Computed values

At the GGA-PBEsol level, Sb2Sc3Se [Immm] shows a formation enthalpy of -1.22 eV atom⁻¹. According to GGA-PBEsol, gamma′-Co4N (+2.4% biaxial strain in the (001) plane) has a frequency of the lowest Γ-point optical mode (negative values denote imaginary frequencies) of 83.34 1/cm. At the PBE0 level, CsGeSbI6 [P312] (at 3 GPa) shows a computed band gap of 3.39 eV. According to r²SCAN, S2SeSr6Te3 [C2] has a density of 4.391 g/cm3, an average nearest-neighbor distance of 3.105 angstrom, a lattice parameter a of 7.885 angstrom, a unit-cell parameter b of 13.64 angstrom, a cell length c of 7.823 angstrom and a β (conventional cell) of 109.0 degrees. According to GGA-PBEsol, Nb2Ta3W [Cmmm] has a longitudinal acoustic velocity (polycrystalline average) of 4.480 km/s, a polycrystalline transverse sound velocity of 2.028 km/s and a θD from elastic constants of 263.7 K. According to GGA-PBEsol, C7Ge5Ti2 [R3m] (+1.2% biaxial strain in the (0001) plane) has a static relative permittivity of 16.5. At the r²SCAN level, AuCdGaLa [F-43m] (remark: doubtful) shows a mean Fermi speed of 8.751 10⁵ m/s. At the PET-OMat-S (machine-learned potential) level, Ge3Si11 [I-4m2] (remark: without LO-TO splitting) shows a highest Γ-point phonon frequency of 495 1/cm.